| Formula | Symmetry | Case | measured | Functional | Remark | WF [eV] |
|---|---|---|---|---|---|---|
| AuCuSn8 | C222 | (010) surface, 5.8 Å film | - | GGA-PBEsol | - | 3.83 |
| YPtCd | I4mm, No. 107 | (110) surface plane, 12.9 Å thick | - | LDA | - | 4.10 |
| Li2Ga | Cmcm, No. 63 | (010) surface plane, 9.4 Å thick | - | SCAN | - | 3.65 |
| ordered Hf0.5Ti0.5Si2 | Amm2, No. 38 | (010) surface plane, 7.2 Å thick | - | GGA-PBE | - | 4.58 |
| Mo2N | R-3m | (10-11) surface, 4.9 Å film | Mo2N (phase not stated): work function = 5.33 eV | WC | - | 4.00 |
| hcp elemental ruthenium | P63/mmc, No. 194 | (11-20) surface plane, 9.5 Å thick | Ru (hexagonal close packed, P63/mmc): work function = 4.71 eV | LDA | - | 4.83 |
| MoGeSi | I4mm | (110) surface, 11.5 Å film | - | GGA-PBE | - | 4.16 |
| rock-salt titanium(III) nitride | Fm-3m, No. 225 | (001) surface plane, 12.6 Å thick | TiN (Fm-3m): work function = 4.5 eV | GGA-PBEsol | - | 2.95 |
| ordered W0.5Mo0.5 | Imma, No. 74 | (001) surface plane, 17.8 Å thick | - | LDA | - | 4.95 |
| ordered BaSi1.5Ge0.5 | Imm2, No. 44 | (010) surface plane, 9.4 Å thick | - | PBE+D3 | - | 2.83 |
| NbMoS4 | Cm | sheet, 1 layer | - | PBE+D3(BJ) | - | 5.96 |
| tantalum digermanide | - | (0001) slab, thickness of about 11 Å, with substitution of the outermost Ge by Al | - | GGA-PBEsol | - | 4.20 |
| rhombohedral graphite (carbon) | - | nanosheet, 1L | C (graphene): work function = 4.5 eV (monolayer, neutral graphene) | r²SCAN | doubtful | 4.30 |
| L21 ZrCu2Al | - | (110) surface plane, 6.6 Å thick | - | GGA-PBEsol | - | 4.37 |
| HfSeTe | P3m1 | sheet, 1 layer | - | GGA-PBE | - | 4.73 |
| molybdenum diphosphide | C2/m, No. 12 | (100) surface plane, 11.1 Å thick | - | GGA-PBE | - | 4.56 |
| CrB-type nickel monoboride | - | (100) surface plane, 7.2 Å thick | - | BLYP | - | 4.56 |
| MoCrSi2 | P21, No. 4 | (001) surface plane, 4.7 Å thick | - | LDA | - | 4.46 |
| Mg2ZnO3 | - | (001) slab, film thickness ~9 Å, {110}-oriented with respect to the parent cubic axes, Cu in place of the outermost Mg | - | PBE+rVV10L | - | 5.75 |
| TaW | - | (100) slab, approximately 8 Å thick | - | GGA-PBEsol | - | 4.10 |
| NaAlGe | P4/nmm, No. 129 | (100) surface plane, 12.4 Å thick | - | GGA-PBEsol | - | 3.33 |
| In2AlP2Sb | I4mm, No. 107 | (100) surface plane, 3.7 Å thick | - | r²SCAN | - | 3.54 |
| elemental tin | - | (110) slab, approximately 10 Å thick | - | GGA-PBE | - | 4.02 |
| WRuO4 | Cmmm, No. 65 | (100) surface plane, 6.8 Å thick | - | GGA-PBE | - | 5.63 |